DFT results

- NbCl4F + HF → NbCl3F2 + HCl TS (protolysis, gas phase), on the singlet potential energy surface: ωB97X-D3(BJ) length of the Nb-Cl bond being cleaved 2.60 angstrom, MBO(Nb–Cl) for the breaking bond 0.59, length of the H-F bond being cleaved 1.20 angstrom, MBO(H–F) for the breaking bond 0.38, r_Nb–F (forming bond) 2.09 angstrom, Nb–F Mayer bond order (forming bond) 0.49
- gas-phase abstraction pathway from Nb(CH3)3Cl2 + CH3 to Nb(CH3)3Cl + CH3Cl: ωB97X-D3(BJ) length of the reacting Nb–Cl bond in the first reactant 2.32 angstrom, Mayer bond index for the Nb-Cl bond that reacts in the first reactant 1.15, Nb Hirshfeld charge (first reactant) 0.79 e
- homogeneous gas-phase protolytic reaction between Nb(NH2)3Cl2 and NH3 producing Nb(NH2)4Cl and HCl: ωB97X-D3(BJ) length of the reacting Nb–Cl bond in the first reactant 2.31 angstrom, Mayer bond index for the Nb-Cl bond that reacts in the first reactant 0.98, Nb Hirshfeld charge (first reactant) 0.84 e, length of the hydrogen–nitrogen bond that reacts in the second reactant 1.01 angstrom, Mayer bond order of the reacting H-N bond in the second reactant 1.00